Calculations on orthorhombic WMo$_{2}$ in Fmmm, orthorhombic (+2% uniaxial deformation along [010], cell otherwise fixed) with MACE-MPA-0 (machine-learned potential) yield an energy relative to the unstrained structure of 9.065 meV atom⁻¹ and a uniaxial normal stress (compression negative) of 8.880 GPa.

Calculations on trigonal Ti$_{3}$CN$_{2}$ in P$\bar{3}$m1, trigonal (+0.5% (0001) biaxial strain) with GFN1-xTB (tight binding) yield an energy relative to the unstrained structure of 0.709 meV atom⁻¹ and a mean in-plane stress (negative in compression) of 2.132 GPa.